Computed values

| compound | functional | distance to the nearest Al atom (at its lowest site) [Å] | height above the clean surface's outermost atom (at its lowest site) [Å] | magnitude of its Hirshfeld spin moment (at its lowest site) [μB] | energy in the hcp hollow less that in the fcc hollow [eV] |
|---|---|---|---|---|---|
| one Ni adatom on the Al(111) surface biaxially compressed by 3% | r2SCAN+rVV10 | 2.21 | 1.46 | 0.00 | 0.008 |